Computed values

- reaction Ru(Me-amd)2(CO)2* + O* → Ru(CH3NC(CH3)NCH2)(Me-amd)(CO)2* + OH* on Ru(10-15), Me-amd: N,N'-dimethylacetamidinate: optB88-vdW//rev-vdW-DF2 (remark: the same calculation in rev-vdW-DF2 missed its lab check) ΔE‡ from the separately adsorbed reactants 1.92 eV